Calculated properties

At the r2SCAN meta-GGA level, rocksalt ScSe [#225] shows a formation energy per atom of -1.81 eV/atom.

At the SevenNet-0+D3(BJ) (machine-learned potential) level, tetragonal YScAlN₃ (yttrium scandium aluminum nitride) [#107] shows a formation energy per atom of -1.58 eV/atom.

At the r2SCAN meta-GGA level, TaTi2NbSi8 [Amm2] (remark: doubtful: it includes the strain energy of another functional's geometry) shows a formation energy per atom of -0.43 eV/atom.

At the DFT (PBE) level, rhombohedral Zr₂Si₃C₅ [#160] shows a formation energy per atom of -0.08 eV/atom.

At the DFT (PBE) level, rhombohedral intermetallic Hf₃CoAu₅ [#148] shows a formation energy per atom of -0.41 eV/atom.

At the DFT-LDA level, trigonal MoReSn₂S₈ (molybdenum rhenium tin sulfide) [#156] (remark: doubtful: it includes the strain energy of another functional's geometry) shows a formation energy per atom of -0.42 eV/atom.

At the MACE-MPA-0 (machine-learned potential) level, tetragonal Cu₃MnSb₂ (copper manganese antimonide) [#99] shows a formation energy per atom of 0.05 eV/atom.

At the PET-OMAD-S (machine-learned potential) level, rhombohedral Ga₅AsSb₄ [#160] shows a formation energy per atom of -0.14 eV/atom.